According to r2SCAN ΔSCF, Hf_La–Sr_La in hexagonal La2O3 [P-3m1, no. 164] (charge 0, on the O site with 4 La at 2.37 to 2.45 Å, atom: Sr with 7 O at 2.43 to 3.02 Å, part of the defect) (remark: such values missed their lab check, which had only other elements) has a core-level Sr 3d binding-energy shift (relative to Sr on La's site at charge -1) of 0.33 eV, an initial-state part of the Sr 3d shift (relative to Sr on La's site at charge -1) of 0.32 eV and a final-state (screening) part of the Sr 3d shift (relative to Sr on La's site at charge -1) of 0.01 eV.